Q: What does ωB97M-V//ωB97X-D3(BJ) give for dissociative electron capture by gaseous CoCl(CO)3 to give Co(CO)3 + Cl⁻ (remark: not checked against measurements; a ground state's spin is unsure)?
A: The 0 K thermochemical threshold energy is 0.05 eV.

Task: estimate the r2SCAN-D4//ωB97X-D3(BJ) result for the gas-phase electron-impact dissociative ionization SiH2ClI + e⁻ → H⁺ + SiHClI + 2e⁻ (remark: not checked against measurements).
Answer: 0 K thermochemical threshold energy 17.17 eV

Task: estimate the ωB97M-V//ωB97X-D3(BJ) result for the gas-phase ion-pair formation e⁻ + W(NH2)3 → W(NH2)2⁺ + NH2⁻ + e⁻ (remark: not checked against measurements).
Answer: 0 K thermochemical threshold energy 9.98 eV

Q: What does PBE0-D3(BJ)//ωB97X-D3(BJ) give for the dipolar dissociation (DD) channel e⁻ + CFCl3 → Cl⁻ + [CFCl2]⁺ + e⁻ (gas phase) (remark: not checked against measurements)?
A: The 0 K thermochemical threshold energy is 7.80 eV.

Q: What does ωB97M-V//ωB97X-D3(BJ) give for the gas-phase ion-pair formation e⁻ + SnHMe → SnMe⁺ + H⁻ + e⁻ (remark: not checked against measurements)?
A: The 0 K thermochemical threshold energy is 8.55 eV.

Task: estimate the B2GP-PLYP-D3(BJ)//ωB97X-D3(BJ) result for the gas-phase dissociative electron attachment e⁻ + MoEtCl3 → MoEtCl2 + Cl⁻ (remark: not checked against measurements).
Answer: 0 K thermochemical threshold energy 0.36 eV

Q: What does PBE0-D3(BJ)//ωB97X-D3(BJ) give for the gas-phase dissociative electron attachment e⁻ + AsEt3 → AsEt2 + C2H5⁻ (remark: not checked against measurements)?
A: The 0 K thermochemical threshold energy is 2.94 eV.

Task: estimate the ωB97M-V//ωB97X-D3(BJ) result for the gas-phase dissociative ionization e⁻ + MoCl4(OEt) → MoCl3(OEt)⁺ + Cl + 2 e⁻ (remark: not checked against measurements).
Answer: 0 K thermochemical threshold energy 10.35 eV

Task: estimate the ωB97M-V//ωB97X-D3(BJ) result for the gas-phase ion-pair formation e⁻ + CF3CF=CH2 → CF3CCH2⁺ + F⁻ + e⁻ (parent molecule: 2,3,3,3-tetrafluoropropene) (remark: not checked against measurements).
Answer: 0 K thermochemical threshold energy 11.10 eV

Task: estimate the r2SCAN-D4//ωB97X-D3(BJ) result for the reaction NiH(g) + e⁻ → Ni⁺(g) + H⁻(g) + e⁻ (remark: not checked against measurements; the double hybrid and the other functionals disagree).
Answer: 0 K thermochemical threshold energy 10.40 eV

Task: estimate the PBE0-D3(BJ)//ωB97X-D3(BJ) result for the gas-phase ion-pair formation e⁻ + GaCpMe2 → GaCpMe⁺ + CH3⁻ + e⁻ (remark: not checked against measurements).
Answer: 0 K thermochemical threshold energy 8.47 eV

Task: estimate the CCSD(T)//ωB97X-D3(BJ) result for the gas-phase dissociative electron attachment e⁻ + Ga(SiH3)2 → Ga(SiH3) + SiH3⁻ (remark: not checked against measurements).
Answer: 0 K thermochemical threshold energy 0.04 eV

Q: What does r2SCAN-D4//ωB97X-D3(BJ) give for the gas-phase ion-pair formation e⁻ + Si(O)MeCl → Si(O)Me⁺ + Cl⁻ + e⁻ (remark: not checked against measurements)?
A: The 0 K thermochemical threshold energy is 9.20 eV.

Q: What does PBE0-D3(BJ)//ωB97X-D3(BJ) give for the gas-phase ion-pair formation e⁻ + ZnH(OtBu) → ZnH⁻ + OtBu⁺ (rearranged) + e⁻ (remark: not checked against measurements)?
A: The 0 K thermochemical threshold energy is 8.76 eV.

Q: What does r2SCAN-D4//ωB97X-D3(BJ) give for the gas-phase ion-pair formation e⁻ + SiMe3(NMe2) → SiMe2(NMe2)⁺ + CH3⁻ + e⁻ (remark: not checked against measurements)?
A: The 0 K thermochemical threshold energy is 9.17 eV.

Q: What does ωB97M-V//ωB97X-D3(BJ) give for the gas-phase dissociative ionization e⁻ + GaH2(OSiMe3) → GaH2⁺ + OSiMe3 + 2 e⁻ (remark: not checked against measurements)?
A: The 0 K thermochemical threshold energy is 11.68 eV.